Ru3Be on amorphous SiO2 | r2SCAN (remark: a learned potential made the glass) | effective work function 4.382 eV | work function of the parted electrode 4.580 eV
crystalline Ti3W on amorphous Al2O3 with 4.5 O/nm² between them | r2SCAN (remark: a learned potential made the glass; this method failed its lab check) | effective work function 3.768 eV
largely disordered Cr$_3$Tl in contact with amorphous Al$_2$O$_3$, with 7 O/nm² at the interface | r2SCAN (remark: a learned potential made the glass; this method failed its lab check) | effective work function 4.727 eV
largely disordered Ir$_3$Lu in contact with amorphous ZrO$_2$, with 7 O/nm² at the interface | r2SCAN (remark: a learned potential made the glass; this method failed its lab check) | effective work function 4.866 eV
crystalline Al$_3$Ti in contact with amorphous ZrO$_2$, with 4.5 O/nm² at the interface | r2SCAN (remark: a learned potential made the glass; this method failed its lab check) | effective work function 3.563 eV
crystalline Ti$_3$WC$_4$ in contact with amorphous Al$_2$O$_3$, with 4.5 O/nm² at the interface | r2SCAN (remark: a learned potential made the glass; this method failed its lab check) | effective work function 3.878 eV
crystalline Hf$_3$WC$_4$ in contact with amorphous Al$_2$O$_3$ | r2SCAN (remark: a learned potential made the glass; this method failed its lab check) | effective work function 3.818 eV
crystalline Ta$_3$Pd in contact with amorphous ZrO$_2$ | r2SCAN (remark: a learned potential made the glass; this method failed its lab check) | effective work function 3.729 eV
Co3Nb on amorphous Al2O3 | r2SCAN (remark: a learned potential made the glass; this method failed a lab check: effective work function on HfO₂) | effective work function 4.370 eV
crystalline Ru3Re on amorphous Al2O3 with 2 O/nm² between them | r2SCAN (remark: a learned potential made the glass; this method failed its lab check) | effective work function 5.024 eV
crystalline NbAlN$_2$ in contact with amorphous HfO$_2$ | r2SCAN (remark: a learned potential made the glass; this method failed its lab check) | effective work function 4.227 eV
Nb$_3$La in contact with amorphous HfO$_2$ | r2SCAN (remark: a learned potential made the glass; this method failed a lab check: effective work function on HfO₂) | effective work function 3.377 eV
crystalline V3Pb on amorphous Al2O3 with 2 O/nm² between them | r2SCAN (remark: a learned potential made the glass; this method failed its lab check) | effective work function 3.902 eV
crystalline Ta3MoC4 on amorphous HfSiO4 | r2SCAN (remark: a learned potential made the glass; this method failed its lab check) | effective work function 4.516 eV
Y$_3$Os in contact with amorphous ZrO$_2$ | r2SCAN (remark: a learned potential made the glass; this method failed a lab check: effective work function on HfO₂) | effective work function 3.537 eV
crystalline Pt$_3$Ti in contact with amorphous ZrO$_2$ | r2SCAN (remark: a learned potential made the glass; this method failed its lab check) | effective work function 4.380 eV